First-principles data

When Ni solute at the fcc Rh Σ7 (321)[-111] STGB (Rh-site substitution, solute areal density 3.7 nm⁻²) is calculated with LDA (remark: the functionals differ on the solute's moment), the magnetic moment at the Ni solute site is 0.00 Bohr magnetons.